First-principles data

Task: estimate the DFT-HSE06 result for Na2S3 in C2/c.
Answer: theoretical band gap E<sub>g</sub> 2.1 eV

Task: estimate the DFT-HSE06 result for HfCuTlSe<sub>3</sub> in Cmcm, #63.
Answer: theoretical band gap E<sub>g</sub> 1.2 eV

Q: What does DFT-HSE06 give for YbTe in Fm-3m?
A: The theoretical band gap E<sub>g</sub> is 0.9 eV.
Experiment gives it a band gap of 2.0 eV.

Task: estimate the r2SCAN+rVV10 result for CrHg<sub>2</sub>Rb<sub>2</sub>Br<sub>4</sub> in I4/mmm, #139.
Answer: theoretical band gap E<sub>g</sub> 0.8 eV

Q: What does DFT-r2SCAN give for Cu<sub>3</sub>Ru<sub>6</sub>Sb<sub>8</sub> in P-3m1, #164?
A: The theoretical band gap E<sub>g</sub> is 0.0 eV.

Task: estimate the DFT-HSE06 result for FeMnNiTe<sub>3</sub> in P2<sub>1</sub>/m, #11.
Answer: theoretical band gap E<sub>g</sub> 0.0 eV

Task: estimate the DFT-HSE06 result for PuTh<sub>2</sub>CeS<sub>4</sub> in P2/m, #10.
Answer: theoretical band gap E<sub>g</sub> 0.0 eV

Q: What does DFT-HSE06 give for CuCaAsO<sub>4</sub> in Imma, #74?
A: The theoretical band gap E<sub>g</sub> is 3.0 eV.

Q: What does DFT-HSE06 give for VTiMg<sub>30</sub>O<sub>32</sub> in P4/mmm, #123?
A: The theoretical band gap E<sub>g</sub> is 1.9 eV.

Task: estimate the DFT-r2SCAN result for Ti3Fe2Co in P-3m1.
Answer: theoretical band gap E<sub>g</sub> 0.0 eV

Q: What does DFT-HSE06 give for SiCl4 in P21/c?
A: The theoretical band gap E<sub>g</sub> is 7.1 eV.

Task: estimate the DFT-HSE06 result for Ti3Pt4Bi2Sb2 in I-42m.
Answer: theoretical band gap E<sub>g</sub> 1.0 eV

Q: What does DFT-r2SCAN give for CaPa2MoO8 in Cmmm?
A: The theoretical band gap E<sub>g</sub> is 0.4 eV.

Q: What does DFT-r2SCAN give for Sn<sub>3</sub>InNi<sub>4</sub>Ca<sub>2</sub> in P-4m2, #115?
A: The theoretical band gap E<sub>g</sub> is 0.0 eV.

Task: estimate the DFT-HSE06 result for UCeSr<sub>2</sub>O<sub>6</sub> in P2<sub>1</sub>/c, #14.
Answer: theoretical band gap E<sub>g</sub> 2.8 eV

Task: estimate the DFT-HSE06 result for Rh<sub>2</sub>GaBiS<sub>6</sub> in P2<sub>1</sub>/m, #11.
Answer: theoretical band gap E<sub>g</sub> 1.6 eV